First-principles data

r2SCAN predicts that Pb4SnSe2Te3 in R-3m, #166 ((0001) plane strained biaxially by +2.25%) has a volume of 32.9 Å³/atom.